crystal & symmetry & case & theory & remark & result \\
\hline
(10$\bar{1}$0)-oriented Hf$_{2}$ZrC$_{2}$N surface & No. 164 & d$_{slab}$ = 8.4 Å & HSE06 & doubtful: it includes the strain energy of another functional's geometry & surface energy γ 4.11 J/m^2 \\
SrCa2PbTe4 & P2/m & Bi substituting for Te (next to 3 Ca, 1 Pb and 2 Sr), 1 in 16 & r2SCAN & - & total magnetic moment per cell 1 Bohr magnetons; highest spin magnetic moment among all atomic sites 0.431 Bohr magnetons \\